Simulation summary

Compound  Symmetry  Theory  Remark  Result
TiAs2O6Cl2  P-3  SevenNet-0+D3(BJ) (machine-learned potential)  without LO-TO splitting  maximum zone-center phonon frequency (no LO-TO splitting) 865 cm^-1
GeSc2S4  R3m  r2SCAN+rVV10  -  formation energy from the elements -1.65 eV/atom